First-principles data

compound; method; remark; log10 of the forward rate constant in s⁻¹ (200 °C); log10 of the forward rate constant in s⁻¹ (300 °C); log10 of the forward rate constant in s⁻¹ (400 °C); log10 of the backward rate constant in s⁻¹ (300 °C, per site at unit coverages); log10 of the reaction probability per collision from the gas (300 °C)
elementary step AlHF2* → AlHF* + F* at the Al/Co-terminated (110) surface of CoAl; harmonic transition-state theory on rev-vdW-DF2; this method missed its lab check on barriers; 5.7; 7.0; 7.9; 12.1; 0.0